DFT results

When a surface Ru atom (bonded to 3 H and 9 Ru, and to C of the adsorbate; level with the adsorbate-free surface's top heavy atom) beside intact adsorbed 3-hexyne on ruthenium (0001) bearing a complete H adlayer in the fcc positions (surface concentration Γ = 0.99 nm⁻²) is calculated with PBEsol ΔSCF on r²SCAN+rVV10 geometries (remark: its lab check passed, but had no case like this; at best metastable, as a reacted form is lower; a bond of the surface opens), the E$_{B}$(Ru 3d5/2) (E$_{F}$ = 0, calibrated to one experimental line) is 279.87 eV and the E$_{B}$(Ru 3d5/2) − E$_{B}$(substrate Ru 3d5/2) is -0.12 eV.